{"formula": "La3RuSn", "sg": "Pm-3m", "case": "at 1 GPa", "xc": "DFT (r2SCAN)", "lattice constant a [Å]": 5.401, "density [g/cm³]": 6.709, "mean distance to the nearest neighbour [Å]": 2.924, "shortest distance from Ru to its first shell of neighbours [Å]": 2.700, "longest distance from Ru to its first shell of neighbours [Å]": 2.700, "change in volume [%]": -1.698}
{"formula": "trigonal Co7Ni2Cu", "sg": "P3m1, #156", "xc": "DFT-PBEsol", "lattice constant a [Å]": 2.455, "lattice constant c [Å]": 20.00, "density [g/cm³]": 9.438, "mean distance to the nearest neighbour [Å]": 2.420, "shortest distance from Cu to its first shell of neighbours [Å]": 2.455, "longest distance from Cu to its first shell of neighbours [Å]": 2.531}
{"formula": "Cd6BeS3Te4", "sg": "R3m", "case": "at 4 GPa", "xc": "hybrid DFT (HSE06)", "lattice constant a [Å]": 4.220, "lattice constant c [Å]": 73.71, "density [g/cm³]": 5.653, "mean distance to the nearest neighbour [Å]": 2.532, "shortest distance from Be to its first shell of neighbours [Å]": 2.381, "longest distance from Be to its first shell of neighbours [Å]": 2.523}
{"formula": "monoclinic InSbSe", "sg": "Cm, #8", "xc": "r²SCAN+rVV10", "lattice constant a [Å]": 15.97, "lattice constant b [Å]": 4.070, "lattice constant c [Å]": 6.807, "density [g/cm³]": 5.191, "mean distance to the nearest neighbour [Å]": 2.705, "β of the conventional cell [°]": 114.1}
{"formula": "tetragonal In4BiS3", "sg": "I4/mmm, #139", "case": "at 1.5 GPa", "xc": "DFT (r2SCAN)", "lattice constant a [Å]": 5.822, "lattice constant c [Å]": 11.34, "density [g/cm³]": 6.603, "mean distance to the nearest neighbour [Å]": 2.788, "shortest distance from In to its first shell of neighbours [Å]": 2.683, "longest distance from In to its first shell of neighbours [Å]": 2.989}
{"formula": "orthorhombic RuRhNiAg", "sg": "Cmm2, #35", "xc": "DFT-PBEsol", "lattice constant a [Å]": 2.745, "lattice constant b [Å]": 4.461, "lattice constant c [Å]": 8.960, "density [g/cm³]": 11.22, "mean distance to the nearest neighbour [Å]": 2.497}
{"formula": "rutile SnO2", "sg": "P42/mnm", "case": "+0.8% uniaxial strain along [110]", "measured": "unstrained SnO2 (P42/mnm): a = 4.74 Å, density = 7 g/cm³ (288 to 298 K)", "xc": "hybrid DFT (HSE06)", "lattice constant a [Å]": 4.777, "lattice constant c [Å]": 3.179, "density [g/cm³]": 6.901, "mean distance to the nearest neighbour [Å]": 2.059, "shortest distance from O to its first shell of neighbours [Å]": 2.056, "longest distance from O to its first shell of neighbours [Å]": 2.075}
{"formula": "orthorhombic ordered Mg0.2Cd0.4Hg0.4Te", "sg": "Imm2, #44", "case": "+1.5% biaxial strain in the (001) plane", "xc": "hybrid DFT (HSE06)", "lattice constant a [Å]": 4.703, "lattice constant b [Å]": 4.703, "lattice constant c [Å]": 31.96, "density [g/cm³]": 6.052, "mean distance to the nearest neighbour [Å]": 2.838, "shortest distance from Mg to its first shell of neighbours [Å]": 2.807}
{"formula": "monoclinic ordered Al0.25In0.5Ga0.25P0.75Sb0.25", "sg": "Pm, #6", "xc": "hybrid DFT (HSE06)", "lattice constant a [Å]": 7.158, "lattice constant b [Å]": 4.139, "lattice constant c [Å]": 7.177, "density [g/cm³]": 4.482, "mean distance to the nearest neighbour [Å]": 2.446, "β of the conventional cell [°]": 109.5}
{"formula": "trigonal ordered Cd0.75Zn0.25S0.75Te0.25", "sg": "P3m1, #156", "case": "at 1 GPa", "xc": "hybrid DFT (HSE06)", "lattice constant a [Å]": 4.161, "lattice constant c [Å]": 13.78, "density [g/cm³]": 5.034, "mean distance to the nearest neighbour [Å]": 2.502, "shortest distance from Cd to its first shell of neighbours [Å]": 2.517, "longest distance from Cd to its first shell of neighbours [Å]": 2.801}
{"formula": "tetragonal Ca2CoPtN", "sg": "P4/mmm, #123", "xc": "DFT (r2SCAN)", "lattice constant a [Å]": 4.987, "lattice constant c [Å]": 3.456, "density [g/cm³]": 6.729, "mean distance to the nearest neighbour [Å]": 2.295}
{"formula": "orthorhombic SnSi2O6", "sg": "C222, #21", "case": "at 5 GPa", "xc": "DFT (r2SCAN)", "lattice constant a [Å]": 5.147, "lattice constant b [Å]": 9.146, "lattice constant c [Å]": 5.821, "density [g/cm³]": 3.283, "mean distance to the nearest neighbour [Å]": 1.633}